Computed values

1. In6Sb3PAs2 (P3m1): DFT (LDA) (remark: doubtful: the cell and its end members may not have kept one structure) formation energy referenced to the P3m1 phases of In3P2As and In3Sb2As 18.07 meV per atom